Ba2SnTiO6 (Fm-3m), at 3 GPa by MACE-MPA-0 (machine-learned potential) → bulk modulus 161 GPa
Pb2ScTaO6 (P4/mmm) by DFT (LDA) → bulk modulus 190 GPa
LaTaO2Te2 (R-3m) by SevenNet-l3i5 (machine-learned potential) → bulk modulus 111 GPa
HgCdSeTe (R3m), fixed HgZnSeTe cell by DFT-PBE → bulk modulus 62 GPa
Mg5S2Se2Te (R3m) by PET-OMat-S (machine-learned potential) → bulk modulus 44 GPa
CdGa2S4 (Fd-3m) by PET-OMat-S (machine-learned potential) → bulk modulus 70 GPa
AlGa2N3 (Imm2) by DFT-PBEsol → bulk modulus 193 GPa
TiRe3S4Te4 (R3m) by PET-MAD-S 1.6 (machine-learned potential) → bulk modulus 61 GPa
Cd7S4Se3 (R3m) by PET-MAD-S 1.6+D3(BJ) (machine-learned potential) → bulk modulus 57 GPa
MgZnSn2O6 (R3) by rigid-ion Morse (force field) → bulk modulus 149 GPa
Al4PAs3 (Cc) by GFN1-xTB (tight binding) → bulk modulus 68 GPa
Ti3MoAl8 (Imm2) by MACE-MPA-0 (machine-learned potential) → bulk modulus 131 GPa
NbMoW2S4Se4 (P-6m2) by GFN1-xTB (tight binding) → bulk modulus 57 GPa
B1 PbTe by DFT-PBE → bulk modulus 38 GPa; vs experiment: bulk modulus 39.8 GPa
Ge5C3 (P-43m) by PET-OMat-S (machine-learned potential) → bulk modulus 125 GPa
LaLuGa2O6 (P4/mmm) by SevenNet-0 (machine-learned potential) → bulk modulus 184 GPa
Ta4HfC5 (C2/m) by PET-OMAD-S (machine-learned potential) → bulk modulus 291 GPa
C15 ZrZn2 (Fd-3m) by RPBE → bulk modulus 103 GPa
CdO (Fm-3m) by SevenNet-l3i5 (machine-learned potential) → bulk modulus 127 GPa; vs experiment: bulk modulus 148 GPa (monteponite, 298 K, isothermal, K' fixed at 4)
TaVN (P4/nmm) by DFT-PBEsol → bulk modulus 302 GPa
Al3Sb2P (I-4m2) by PET-OMat-S (machine-learned potential) → bulk modulus 57 GPa
Cs4TlF5 (C2/m) by DFT-PBEsol → bulk modulus 36 GPa
Al3Ni (Pm-3m) by PBE+SOC → bulk modulus 111 GPa
IrPt3Si4 (Pm) by PET-MAD-S 1.6 (machine-learned potential) → bulk modulus 167 GPa
Li3Pb (Fm-3m) by DFT-PBEsol → bulk modulus 28 GPa
PdCuSnBi (P3m1) by MACE-MPA-0 (machine-learned potential) → bulk modulus 74 GPa
NbS2 (P-3m1) by GFN1-xTB (tight binding) → bulk modulus 80 GPa; vs experiment: NbS2 (phase not stated): bulk modulus 57 GPa
PbRu3O8 (C2/m) by GFN1-xTB (tight binding) → bulk modulus 130 GPa
InAl2Sb3 (P3m1) by DFT-PBEsol → bulk modulus 51 GPa
B6N5P (R32) by GFN1-xTB (tight binding) → bulk modulus 124 GPa
D023 TiAl3 (I4/mmm) by DFT-PBE → bulk modulus 106 GPa; vs experiment: TiAl3 (tI8, I4/mmm): bulk modulus 105.6 GPa (polycrystal, average of single-crystal constants)
inverse perovskite LiSrH3 by PET-MAD-S 1.6 (machine-learned potential) → bulk modulus 37 GPa